Computed values

The point defect Si_{In} in bixbyite In₂O₃ in Ia-3 (S6-symmetric In site, charge +1, no free-carrier scattering, 1e20 defects/cm³) was studied in r2SCAN + T-matrix and Boltzmann transport (remark: this method missed its lab check on dopants that give free carriers; the defect's scattering is probably a little low), where its mean defect-induced phonon scattering rate at 0.5 THz equals 0.016 ns⁻¹, its mean defect-induced phonon scattering rate at 1 THz equals 0.26 ns⁻¹, its mean defect-induced phonon scattering rate at 1.5 THz equals 1.4 ns⁻¹, its mean defect-induced phonon scattering rate at 2 THz equals 4.9 ns⁻¹, its mean defect-induced phonon scattering rate at 3 THz equals 34 ns⁻¹ and its mean defect-induced phonon scattering rate at 4 THz equals 55 ns⁻¹. Within PBEsol (partly with r2SCAN force constants) + T-matrix and Boltzmann transport, Ni on Al's site in wurtzite AlN in P63mc (neutral, 3 unpaired electrons, 1e20 defects/cm³) (remark: the same calculation in r2SCAN missed its lab check; leaves out scattering by the defect's spin or reorientation) is found to have a mean defect-induced phonon scattering rate at 2 THz of 0.37 ns⁻¹, a mean defect-induced phonon scattering rate at 3 THz of 2.9 ns⁻¹, a mean defect-induced phonon scattering rate at 4 THz of 23 ns⁻¹, a mean defect-induced phonon scattering rate at 6 THz of 140 ns⁻¹, a mean defect-induced phonon scattering rate at 8 THz of 81 ns⁻¹ and a mean defect-induced phonon scattering rate at 12 THz of 84 ns⁻¹. The point defect La_{B} in cubic BAs in F-43m (neutral, La relaxed off the site, 1e20 defects/cm³) was studied in r2SCAN + T-matrix and Boltzmann transport (remark: this method missed its lab check; rough, as an atom is too loosely held to be harmonic; its structure depends on the supercell's size), where its mean defect-induced phonon scattering rate at 1.5 THz equals 14 ns⁻¹, its mean defect-induced phonon scattering rate at 2 THz equals 9.7 ns⁻¹, its mean defect-induced phonon scattering rate at 3 THz equals 110 ns⁻¹, its mean defect-induced phonon scattering rate at 4 THz equals 140 ns⁻¹, its mean defect-induced phonon scattering rate at 6 THz equals 99 ns⁻¹ and its mean defect-induced phonon scattering rate at 8 THz equals 100 ns⁻¹. Within PBEsol (partly with r2SCAN force constants) + T-matrix and Boltzmann transport, the point defect Mn_{Al} in sapphire (Al₂O₃) (charge +1, 3 unpaired electrons, no free-carrier scattering, 1e20 defects/cm³) (remark: the same calculation in r2SCAN missed its lab check on dopants that give free carriers; the defect's scattering is probably a little low; leaves out scattering by the defect's spin or reorientation) is found to have a mean defect-induced phonon scattering rate at 2 THz of 0.17 ns⁻¹, a mean defect-induced phonon scattering rate at 3 THz of 1.0 ns⁻¹, a mean defect-induced phonon scattering rate at 4 THz of 4.0 ns⁻¹, a mean defect-induced phonon scattering rate at 6 THz of 43 ns⁻¹, a mean defect-induced phonon scattering rate at 8 THz of 62 ns⁻¹ and a mean defect-induced phonon scattering rate at 12 THz of 71 ns⁻¹.